{"compound": "trigonal Sr2FeZn3As4", "space_group": "P3m1, No. 156", "method": "r²SCAN", "ρ [g/cm^3]": 5.46, "formation energy with respect to competing phases [meV/atom]": 51, "cohesive energy Ec [eV/atom]": 3.14, "density of states at the Fermi level [per eV per atom]": 0.15}
{"compound": "tetragonal Zn2NiCo2Se5", "space_group": "P-4m2, No. 115", "method": "r²SCAN", "total magnetic moment per atom [μB/atom]": 0.0}